- Ti₄FeCo₃ (P4/mmm): r²SCAN+SOC Ti orbital moment for magnetization along the c axis -0.014 μB, Fe orbital moment for magnetization along the c axis 0.021 μB, m_L(Ti) with spins along the a direction -0.014 μB, m_L(Fe) with spins along the a direction 0.022 μB
- USbS (P4/nmm): DFT (r2SCAN) T_lum (film thickness 10 nm) 49 %
- CaCuSi4O10 (P4/ncc), at 300 K: DFT (r2SCAN) median mean free path (MFP) of heat-conducting phonons 3.7 nm, median relaxation time τ of the heat carriers 1.6 ps
- VRhPd2 (Pmmn): r²SCAN+SOC MCA constant 0.17 MJ/m³, magnetocrystalline energy 0.059 meV per magnetic atom